DFT results

Crystal & Space group & Method & net magnetization [μB/atom] \\
\hline
GeSiTe$_3$ & R-3 & r2SCAN+D4 & 0.0 \\